Formula  Symmetry  Theory  Bulk modulus [GPa]
ZnHgSi2O6  R3  SevenNet-l3i5+D3(BJ) (machine-learned potential)  241
Hf₂PtSe₆  P3̄m1  rVV10  39
ordered AlAs₀.₂₅P₀.₇₅  Amm2  GFN1-xTB (tight binding)  70
Mg₂Hg₂Zn₃Te₇  R3m  PET-OMat-S (machine-learned potential)  37
In₃AlAs₂Sb₂  Fmm2  PET-OMAD-S (machine-learned potential)  49
Mg₂HgZnS₄  P3m1  MACE-MPA-0 (machine-learned potential)  56
AgNbSe₃  Cmcm  DFT-PBEsol  80
WTiGe2  P-6m2  DFT-PBEsol  169
Sr4Ir4AlSnSi2  I4mm  DFT-PBEsol  53
Mg₂InPN₄  Pmn2₁  DFT-PBEsol  151
CsRbS  P42/mmc  PET-OMAD-S (machine-learned potential)  18
Rb6OPo2  P-3m1  PET-MAD-S 1.6 (machine-learned potential)  14
NiAg₂  I4/mmm  PET-OMat-S (machine-learned potential)  112
LaAgTe₂  P2₁2₁2₁  MACE-MPA-0+D3(BJ) (machine-learned potential)  38
Mg2CdZnSeS3  Cm  DFT-PBEsol  60
KLiBeTe₂  P3m1  PET-OMAD-S+D3(BJ) (machine-learned potential)  33
SrMg₂P₂  P3̄m1  DFT-r2SCAN  59
TaNbCSn  P3̄m1  PET-MAD-S 1.6 (machine-learned potential)  133
Rh₂AgZn₃  P4/mmm  DFT-HSE06  137
Zr₂Si₃C₅  Imm2  DFT-r2SCAN  147
Cs₂AuI  R3̄m  DFT-PBEsol  10
Sr₃Al  P4/mmm  DFT-PBEsol  18
Na₃AuI₂  I4/mmm  HISS+SOC  17
RbTlHfF₆  P312  vdW-DF3-opt2  20